## orthorhombic Co2Pd2GaAs (space group No. 38)
r2SCAN meta-GGA results
G: 41 GPa
Young's modulus (Y): 113 GPa

## orthorhombic ordered Zr0.5Ti0.5CrGe (space group No. 31)
r2SCAN meta-GGA results
G: 79 GPa
Young's modulus (Y): 193 GPa

## cubic FrRbKAs (space group No. 216)
r2SCAN meta-GGA results
G: 7 GPa
Young's modulus (Y): 18 GPa

## trigonal NaMnCuAsTe (space group No. 156)
r2SCAN meta-GGA results
G: 17 GPa
Young's modulus (Y): 45 GPa

## cubic Y3Ni3Fe2O12 (space group No. 230)
r2SCAN+U results
G: 77 GPa
Young's modulus (Y): 199 GPa

## Nb2Fe3Co (space group R-3m)
r2SCAN meta-GGA results
G: 91 GPa
Young's modulus (Y): 232 GPa

## CaSn8 (space group R-3m)
r2SCAN meta-GGA results
G: 26 GPa
Young's modulus (Y): 64 GPa

## RhGa3 (space group Cmcm)
r2SCAN meta-GGA results
G: 42 GPa
Young's modulus (Y): 112 GPa

## NiCO3·5H2O (space group P-1)
r2SCAN+rVV10 results
G: 15 GPa
Young's modulus (Y): 41 GPa

## Pd6CuCd5 (space group Immm)
r2SCAN meta-GGA results
G: 44 GPa
Young's modulus (Y): 120 GPa

## CrHf3N3 (space group P4/mmm)
r2SCAN meta-GGA results
G: 176 GPa
Young's modulus (Y): 431 GPa

## hexagonal CoFeSc2AlO7 (space group No. 186)
r2SCAN+U results
G: 74 GPa
Young's modulus (Y): 195 GPa

## cubic BaMoO3 (space group No. 201)
r2SCAN meta-GGA results
G: 64 GPa
Young's modulus (Y): 168 GPa
measured: BaMoO3 (cubic perovskite, Pm-3m): shear modulus 94 GPa

## monoclinic Fe2RhAl3 (space group No. 12)
r2SCAN meta-GGA results
G: 80 GPa
Young's modulus (Y): 202 GPa

## PrZn3 (space group Pnma)
r2SCAN meta-GGA results
G: 30 GPa
Young's modulus (Y): 78 GPa

## Hf3W2Tc4Zn (space group P4/mmm)
r2SCAN meta-GGA results
G: 114 GPa
Young's modulus (Y): 292 GPa

## tetragonal YFe2B2 (space group No. 139)
r2SCAN meta-GGA results
G: 87 GPa
Young's modulus (Y): 217 GPa

## Cs3Ba2SrBi3 (space group Amm2)
r2SCAN+rVV10 results
G: 10 GPa
Young's modulus (Y): 24 GPa

## rhombohedral Na2BiIO6 (space group No. 148)
r2SCAN+rVV10 results
G: 54.2 GPa
Young's modulus (Y): 140 GPa

## monoclinic Sr8Ru4WTeO24 (space group No. 12)
r2SCAN meta-GGA results
G: 53 GPa
Young's modulus (Y): 139 GPa

## trigonal Fe2WO6 (space group No. 162)
r2SCAN meta-GGA results
G: 125 GPa
Young's modulus (Y): 320 GPa

## rhombohedral BaY2MnHPO2F2 (space group No. 160)
r2SCAN meta-GGA results
G: 37 GPa
Young's modulus (Y): 97 GPa

## cubic ordered In0.875Ga0.125P (space group No. 216)
r2SCAN+rVV10 results
G: 36 GPa
Young's modulus (Y): 92 GPa

## rhombohedral SrZrAs2 (space group No. 166)
r2SCAN meta-GGA results
G: 48 GPa
Young's modulus (Y): 119 GPa